Relaxed structures from a DFT study of Fe on In's site at the P core of the 90° Shockley partial in InP (F-43m)

They can include metastable forms and reference structures, such as a clean host or a free molecule. Learned potentials proposed many of the starting structures, and made any amorphous part.

The defect in the dipole's cell (FeIn287P288, charge -2, net moment 3 μB), relaxed in r2SCAN:
576
Lattice="20.4103 -20.5032 0.021 22.9027 20.5032 -0.0398 0 0 16.707" pbc="T T T"
P 11.415 -10.68 0.021
P 21.137 -7.265 0.001
P 28.312 -7.259 -0.002
In 8.95 -6.372 0.016
In 23.548 -6.398 -0.002
In 30.714 -6.404 0.017
P 37.672 -3.916 -0.009
P 8.849 -3.815 0.015
P 23.698 -3.839 -0.005
P 30.807 -3.848 -0.003
In 3.958 -2.982 0.007
In 18.932 -2.989 -0.004
P 19.367 -0.454 -0.009
In 1.1 0.423 0.004
In 8.183 0.404 0.034
P 36.869 2.93 -0.013
P 22.075 2.988 -0.012
In 31.92 3.723 0.045
In 17.378 3.901 -0.006
In 24.498 3.859 -0.015
P 31.885 6.33 0.029
P 17.441 6.444 0.003
P 24.602 6.417 -0.008
In 34.301 7.229 -0.018
In 19.833 7.284 -0.006
In 27.029 7.257 -0.004
P 12.646 9.792 -0.016
P 19.838 9.834 0.001
P 27.054 9.822 -0.007
In 15.038 10.639 0.031
In 22.235 10.694 -0.011
In 29.476 10.676 0.006
P 22.178 13.25 -0.016
P 29.439 13.242 -0.015
In 17.376 14.049 -0.008
In 24.582 14.103 -0.022
In 19.614 17.502 -0.034
P 3.529 -0.443 0.068
P 14.997 13.18 0.085
In 33.202 -2.96 0.228
In 14.547 0.592 0.196
P 33.931 -0.493 0.662
In 12.056 0.593 1.461
P 35.974 -0.597 1.733
P 12.753 -3.723 1.927
In 12.671 -6.303 2.029
P 30.05 -0.495 2
In 25.401 0.44 1.987
In 40.819 0.438 2.028
P 11.424 3.037 2.012
In 6.752 3.896 2.031
In 13.786 3.942 2.046
In 9.064 7.285 2.027
In 23.212 17.511 2.047
P 22.827 20.056 2.044
P 17.614 -17.511 2.086
In 20.02 -16.656 2.094
P 19.907 -14.099 2.091
P 27.082 -14.06 2.065
In 15.018 -13.28 2.096
In 22.312 -13.245 2.09
P 15.033 -10.694 2.093
P 22.284 -10.687 2.087
P 29.449 -10.677 2.075
In 31.86 -9.885 2.084
In 10.214 -9.774 2.113
In 17.458 -9.831 2.094
In 24.684 -9.821 2.087
P 31.845 -7.351 2.088
P 17.516 -7.262 2.099
P 24.723 -7.267 2.084
P 10.23 -7.183 2.102
In 19.943 -6.407 2.092
In 27.125 -6.417 2.08
P 27.234 -3.863 2.07
P 5.219 -3.819 2.106
P 20.101 -3.846 2.096
In 36.495 -3.089 2.091
In 22.528 -2.968 2.079
In 29.636 -3.029 2.075
In 7.643 -2.918 2.141
In 15.281 -2.931 2.058
P 15.908 -0.444 2.117
P 22.952 -0.429 2.059
In 4.779 0.428 2.132
In 18.283 0.423 2.107
P 4.389 2.976 2.071
P 18.509 2.981 2.082
P 25.715 2.99 2.062
In 35.528 3.691 2.069
In 28.181 3.811 2.06
In 20.904 3.852 2.082
P 35.503 6.304 2.065
P 21.006 6.41 2.084
P 28.247 6.384 2.079
P 13.839 6.475 2.08
In 30.69 7.215 2.119
In 16.244 7.268 2.092
In 23.409 7.277 2.083
P 16.241 9.811 2.113
P 23.436 9.837 2.081
P 30.707 9.807 2.093
In 18.631 10.67 2.09
In 25.848 10.693 2.08
P 18.576 13.219 2.088
P 25.809 13.256 2.071
In 20.96 14.091 2.073
In 28.226 14.123 2.076
P 20.827 16.644 2.053
In 34.217 -6.487 2.207
P 33.032 2.862 2.233
P 7.235 -0.378 2.253
P 34.141 -3.955 2.364
In 32.422 0.34 2.544
P 12.319 -0.421 3.853
In 37.059 0.407 3.949
In 28.852 0.424 4.035
In 11.643 -2.887 4.087
P 26.456 -0.438 4.131
P 39.562 -0.435 4.065
In 1.121 0.429 4.149
P 14.923 2.972 4.119
P 36.841 2.96 4.148
P 7.874 3.104 4.141
In 39.272 3.824 4.129
In 10.265 3.94 4.11
P 10.255 6.482 4.118
P 24.431 16.647 4.14
In 19.622 17.531 4.13
P 21.223 -17.521 4.181
In 23.621 -16.664 4.183
P 16.271 -14.112 4.179
P 23.504 -14.108 4.179
In 18.688 -13.255 4.178
In 25.898 -13.251 4.171
P 11.419 -10.688 4.194
P 18.675 -10.692 4.177
P 25.854 -10.699 4.173
In 28.251 -9.867 4.167
In 13.83 -9.776 4.171
In 21.088 -9.834 4.175
P 21.141 -7.275 4.174
P 28.25 -7.328 4.172
P 13.86 -7.188 4.151
In 30.663 -6.579 4.182
In 16.31 -6.37 4.182
In 23.548 -6.402 4.17
In 9.029 -6.243 4.193
P 30.641 -4.061 4.16
P 37.687 -3.895 4.189
P 16.433 -3.805 4.19
P 23.693 -3.847 4.165
P 9.064 -3.634 4.199
In 3.931 -2.992 4.184
In 18.902 -2.967 4.178
In 26.104 -2.983 4.157
P 3.531 -0.449 4.174
P 19.366 -0.436 4.235
In 14.716 0.398 4.192
In 21.8 0.434 4.177
P 29.361 2.947 4.182
P 22.091 2.986 4.165
In 17.312 3.831 4.162
In 24.514 3.851 4.153
P 31.881 6.333 4.238
P 17.407 6.39 4.179
P 24.619 6.416 4.164
In 34.309 7.22 4.158
In 12.652 7.294 4.166
In 19.803 7.251 4.171
In 27.044 7.272 4.163
P 12.638 9.832 4.171
P 19.824 9.807 4.174
P 27.081 9.844 4.164
In 15.045 10.634 4.204
In 22.22 10.678 4.168
In 29.506 10.722 4.171
P 15.013 13.171 4.249
P 22.168 13.235 4.16
P 29.508 13.308 4.158
In 17.382 14.059 4.181
In 24.57 14.092 4.156
In 31.869 3.741 4.315
In 8.356 0.586 4.382
In 32.933 -3.106 4.468
P 32.257 -0.627 5.099
In 10.843 0.587 5.65
P 30.186 -0.63 5.953
P 36.129 -0.495 6.133
In 40.81 0.429 6.149
In 29.593 -3.12 6.238
P 11.431 3.037 6.174
In 20.893 3.839 6.248
In 28.144 3.845 6.247
In 13.821 3.859 6.221
P 13.833 6.415 6.237
In 9.065 7.278 6.22
In 23.406 7.264 6.25
P 25.799 13.24 6.242
In 20.962 14.096 6.246
In 28.215 14.1 6.239
P 20.824 16.653 6.223
In 23.212 17.521 6.227
P 22.847 20.071 6.198
P 17.595 -17.519 6.263
In 20.009 -16.667 6.268
P 19.898 -14.107 6.27
P 27.08 -14.067 6.274
In 22.306 -13.254 6.268
In 15.064 -13.235 6.268
P 15.05 -10.663 6.257
P 22.276 -10.694 6.267
P 29.449 -10.68 6.259
In 31.853 -9.869 6.286
In 10.218 -9.777 6.281
In 17.475 -9.821 6.264
In 24.675 -9.829 6.259
P 17.53 -7.259 6.256
P 24.708 -7.276 6.262
P 31.842 -7.333 6.297
P 10.23 -7.185 6.278
In 19.954 -6.407 6.261
In 27.113 -6.446 6.263
In 12.67 -6.305 6.263
P 20.11 -3.851 6.255
P 27.195 -3.895 6.26
P 5.198 -3.849 6.262
P 12.741 -3.719 6.269
In 22.536 -2.977 6.257
In 36.498 -3.04 6.27
In 7.609 -2.924 6.264
In 15.248 -2.915 6.3
P 6.987 -0.436 6.314
P 22.962 -0.439 6.263
In 4.617 0.421 6.297
In 18.123 0.43 6.307
In 25.376 0.455 6.25
P 4.378 2.98 6.258
P 18.485 2.976 6.254
P 25.696 3.001 6.255
In 35.634 3.825 6.278
In 6.752 3.886 6.257
P 21 6.4 6.256
P 28.236 6.409 6.263
P 35.551 6.393 6.255
In 30.674 7.25 6.304
In 16.227 7.254 6.267
P 16.234 9.802 6.291
P 23.432 9.825 6.253
P 30.702 9.83 6.269
In 18.629 10.655 6.262
In 25.845 10.678 6.251
P 18.583 13.204 6.26
In 34.235 -6.514 6.363
P 15.661 -0.378 6.416
P 33.216 2.926 6.432
P 34.18 -3.977 6.478
In 33.834 0.439 6.821
P 10.573 -0.438 8.027
In 29.165 0.423 8.211
In 37.346 0.394 8.181
In 25.891 -13.202 8.346
P 25.872 -10.653 8.349
In 28.277 -9.816 8.345
P 13.893 -7.235 8.328
In 16.333 -6.4 8.35
P 16.486 -3.845 8.345
P 23.7 -3.838 8.349
In 18.933 -2.988 8.35
In 26.112 -2.957 8.345
In 11.268 -2.907 8.259
P 19.367 -0.454 8.344
P 39.742 -0.454 8.284
P 26.658 -0.433 8.267
In 21.774 0.439 8.33
P 7.931 2.98 8.322
P 22.075 2.989 8.342
P 29.4 2.971 8.316
P 15.002 3.106 8.333
In 39.281 3.842 8.329
In 10.291 3.893 8.274
In 17.377 3.902 8.346
In 24.497 3.861 8.341
P 10.253 6.441 8.3
P 24.601 6.418 8.346
In 12.654 7.253 8.325
In 19.832 7.284 8.347
P 12.645 9.793 8.338
P 27.053 9.823 8.346
In 22.234 10.693 8.342
P 22.178 13.25 8.336
P 29.439 13.242 8.338
In 17.384 14.034 8.347
In 24.582 14.103 8.331
P 24.45 16.659 8.314
In 19.626 17.493 8.322
P 21.212 -17.523 8.36
In 23.608 -16.661 8.362
P 16.275 -14.097 8.364
P 23.507 -14.101 8.357
In 18.692 -13.245 8.362
P 11.415 -10.677 8.377
P 18.673 -10.681 8.358
In 13.84 -9.809 8.354
In 21.087 -9.826 8.356
P 21.138 -7.265 8.356
P 28.304 -7.264 8.354
In 8.95 -6.372 8.369
In 23.549 -6.398 8.353
In 30.705 -6.421 8.376
P 30.782 -3.861 8.365
P 37.681 -3.926 8.351
P 8.849 -3.815 8.367
In 3.958 -2.981 8.359
P 3.529 -0.443 8.421
In 1.101 0.424 8.36
In 8.182 0.404 8.387
P 36.872 2.932 8.353
P 31.885 6.347 8.393
P 17.44 6.445 8.354
In 34.308 7.235 8.353
In 27.026 7.259 8.354
P 19.838 9.834 8.353
In 15.038 10.637 8.383
In 29.475 10.676 8.361
P 14.997 13.182 8.441
In 14.546 0.592 8.549
In 31.887 3.758 8.485
In 33.188 -3.071 8.645
P 33.915 -0.604 9.269
In 12.055 0.593 9.814
P 35.991 -0.622 10.107
P 12.752 -3.722 10.281
In 25.401 0.443 10.347
P 19.907 -14.098 10.448
P 27.081 -14.061 10.419
In 22.312 -13.245 10.445
P 15.033 -10.694 10.448
P 22.284 -10.687 10.442
P 29.448 -10.679 10.429
In 31.858 -9.89 10.441
In 17.458 -9.831 10.449
In 24.684 -9.821 10.442
P 31.844 -7.356 10.446
P 24.723 -7.267 10.439
In 19.944 -6.407 10.446
In 27.125 -6.417 10.439
In 12.671 -6.303 10.384
P 27.235 -3.862 10.43
P 20.101 -3.846 10.45
In 22.529 -2.968 10.433
In 15.28 -2.931 10.411
P 30.091 -0.498 10.379
P 22.952 -0.428 10.412
In 40.828 0.44 10.407
P 4.389 2.975 10.424
P 11.424 3.037 10.365
P 18.507 2.982 10.434
P 25.716 2.992 10.415
In 28.183 3.813 10.437
In 6.752 3.895 10.384
In 13.786 3.941 10.399
In 20.902 3.853 10.435
P 35.505 6.303 10.429
P 21.005 6.411 10.437
P 28.246 6.387 10.434
P 13.839 6.475 10.433
In 9.063 7.284 10.382
In 16.244 7.266 10.444
In 23.408 7.277 10.437
P 23.435 9.838 10.434
P 30.706 9.811 10.448
In 18.632 10.667 10.445
In 25.847 10.694 10.434
P 18.578 13.216 10.446
P 25.808 13.257 10.424
In 20.963 14.087 10.428
In 28.225 14.123 10.429
P 20.832 16.64 10.41
In 23.216 17.51 10.402
P 22.832 20.056 10.402
P 17.614 -17.511 10.451
In 20.021 -16.655 10.451
In 15.019 -13.28 10.456
In 10.214 -9.773 10.471
P 17.517 -7.262 10.453
P 10.23 -7.182 10.456
P 5.219 -3.819 10.459
In 36.497 -3.133 10.458
In 29.636 -3.027 10.46
In 7.643 -2.918 10.494
P 15.907 -0.443 10.469
In 4.78 0.428 10.485
In 18.281 0.424 10.46
In 35.532 3.691 10.453
In 30.687 7.221 10.492
P 16.242 9.808 10.465
In 34.221 -6.512 10.579
P 7.235 -0.378 10.606
P 33.035 2.868 10.621
P 34.147 -3.984 10.779
In 32.405 0.377 11.136
P 12.319 -0.421 12.206
In 11.643 -2.887 12.441
P 39.551 -0.443 12.422
In 28.856 0.425 12.404
In 37.032 0.382 12.427
P 21.224 -17.522 12.536
In 23.622 -16.663 12.537
P 16.267 -14.117 12.537
P 23.504 -14.108 12.533
In 18.683 -13.258 12.535
In 25.899 -13.25 12.525
P 11.419 -10.69 12.549
P 18.673 -10.694 12.532
P 25.855 -10.698 12.527
In 28.253 -9.864 12.522
In 13.829 -9.778 12.528
In 21.086 -9.836 12.53
P 21.14 -7.276 12.528
P 28.255 -7.325 12.528
P 13.859 -7.189 12.505
In 30.669 -6.567 12.542
In 16.309 -6.37 12.536
In 23.547 -6.402 12.525
In 9.029 -6.242 12.547
P 30.663 -4.052 12.525
P 16.432 -3.805 12.543
P 23.691 -3.847 12.519
In 3.932 -2.993 12.538
In 18.901 -2.967 12.531
In 26.101 -2.982 12.516
P 3.534 -0.449 12.528
P 26.458 -0.438 12.483
In 1.125 0.428 12.507
In 14.716 0.398 12.546
In 21.798 0.435 12.53
P 29.381 2.947 12.536
P 36.834 2.944 12.521
P 14.923 2.971 12.472
P 22.09 2.987 12.517
P 7.874 3.103 12.495
In 17.312 3.831 12.515
In 39.256 3.818 12.492
In 10.264 3.938 12.464
In 24.513 3.851 12.508
P 17.407 6.39 12.532
P 24.618 6.417 12.517
P 10.255 6.48 12.472
In 34.304 7.216 12.529
In 12.652 7.291 12.521
In 19.803 7.251 12.525
In 27.043 7.272 12.521
P 12.639 9.828 12.526
P 19.824 9.807 12.529
P 27.08 9.845 12.517
In 22.22 10.677 12.523
In 29.504 10.725 12.527
P 22.169 13.234 12.516
P 29.507 13.31 12.511
In 17.384 14.06 12.541
In 24.57 14.092 12.51
P 24.432 16.647 12.496
In 19.625 17.528 12.487
P 37.692 -3.897 12.56
P 9.064 -3.633 12.552
P 19.364 -0.436 12.587
P 31.88 6.327 12.595
In 15.048 10.622 12.561
P 15.021 13.154 12.614
In 8.357 0.585 12.736
In 31.918 3.728 12.768
In 32.929 -3.025 12.872
P 32.373 -0.56 13.643
In 10.843 0.586 14.004
P 30.203 -0.623 14.305
P 35.938 -0.483 14.509
In 40.803 0.422 14.508
P 11.431 3.036 14.528
P 17.594 -17.523 14.618
In 20.005 -16.669 14.621
P 19.898 -14.108 14.624
P 27.08 -14.068 14.627
In 15.039 -13.254 14.623
In 22.305 -13.255 14.622
P 15.044 -10.676 14.61
P 22.276 -10.694 14.621
P 29.448 -10.681 14.613
In 31.852 -9.87 14.64
In 10.217 -9.776 14.635
In 17.468 -9.827 14.617
In 24.675 -9.828 14.612
P 17.527 -7.264 14.61
P 24.71 -7.276 14.616
P 10.23 -7.184 14.632
In 19.951 -6.409 14.614
In 27.114 -6.442 14.618
In 12.669 -6.305 14.617
P 20.106 -3.853 14.608
P 27.198 -3.893 14.614
P 5.198 -3.848 14.617
P 12.741 -3.719 14.622
In 29.594 -3.103 14.593
In 22.532 -2.978 14.61
In 36.496 -2.972 14.622
In 7.609 -2.925 14.618
P 22.958 -0.44 14.614
In 25.372 0.453 14.603
P 4.379 2.98 14.612
P 18.485 2.976 14.608
P 25.696 3 14.606
In 20.893 3.838 14.602
In 28.149 3.837 14.596
In 35.536 3.75 14.642
In 6.752 3.885 14.611
In 13.821 3.857 14.575
P 13.834 6.413 14.591
P 21 6.4 14.611
P 28.239 6.406 14.615
P 35.537 6.35 14.608
In 16.228 7.25 14.623
In 9.064 7.278 14.573
In 23.407 7.263 14.604
P 16.237 9.797 14.649
P 23.432 9.825 14.608
P 30.701 9.833 14.622
In 18.629 10.656 14.618
In 25.845 10.678 14.605
P 18.583 13.204 14.62
P 25.799 13.239 14.596
In 20.962 14.097 14.602
In 28.215 14.1 14.594
P 20.825 16.652 14.581
In 23.211 17.521 14.582
P 22.845 20.071 14.55
P 31.844 -7.337 14.65
In 34.233 -6.507 14.716
In 15.248 -2.915 14.654
P 6.988 -0.436 14.669
In 4.618 0.421 14.652
In 18.123 0.43 14.661
In 30.678 7.251 14.657
P 34.199 -3.987 14.826
P 15.66 -0.378 14.77
P 33.199 2.703 14.79
Fe 33.848 0.393 15.181
P 10.573 -0.438 16.381
In 29.169 0.42 16.513
In 37.288 0.384 16.476
In 11.268 -2.907 16.613
P 39.709 -0.452 16.627
P 26.652 -0.432 16.617
In 10.291 3.893 16.628
P 21.213 -17.523 16.712
In 23.608 -16.661 16.715
P 16.273 -14.097 16.713
P 23.509 -14.1 16.71
In 18.688 -13.245 16.713
In 25.892 -13.2 16.7
P 18.672 -10.681 16.711
P 25.874 -10.651 16.702
In 13.837 -9.811 16.704
In 21.086 -9.826 16.708
In 28.279 -9.811 16.698
P 13.893 -7.237 16.681
In 16.332 -6.401 16.703
P 16.485 -3.846 16.698
In 26.108 -2.953 16.693
In 21.774 0.438 16.683
P 7.931 2.98 16.676
P 29.404 2.968 16.662
P 15.002 3.105 16.688
In 39.264 3.84 16.676
P 10.253 6.44 16.654
In 12.655 7.252 16.678
P 24.45 16.659 16.669
